At the harmonic transition-state theory on optB88-vdW//rev-vdW-DF2 level, the reaction Co(CO)4* → Co(CO)3* + CO* on Co/Si-terminated CoSi(100) precovered with 5.1 CH3 per nm² (1.17 nm² cell) (remark: the same calculation in rev-vdW-DF2 missed its lab check on clean surfaces' barriers; a pose with a barely broken bond is lower; an adsorbed state may be short-lived; it may split as it lands; the barrier may be too low, as DFT didn't follow the whole path; no saddle was found on the path; may be too fast, as any rise to the separated fragments isn't counted) shows a log₁₀ of the forward rate constant k_f (s⁻¹) at 200 °C of 11.5, a log₁₀ of the forward rate constant k_f (s⁻¹) at 300 °C of 11.8 and a log₁₀ of the forward rate constant k_f (s⁻¹) at 400 °C of 12.0. According to PBEsol on HSE06 geometries, the hydrogen-lithium pair (H_i–Li_Mg) in MgO (magnesium oxide) (spin-1/2 defect with charge -1 in a roughly C_3v configuration) (remark: this charge is never the stable one) has a combined contribution of all hydrogen atoms to the net spin magnetisation of 0.47 electrons, a combined contribution of all lithium atoms to the net spin magnetisation of 0.01 electrons, a combined contribution of all magnesium atoms to the net spin magnetisation of 0.05 electrons and a combined contribution of all oxygen atoms to the net spin magnetisation of 0.46 electrons.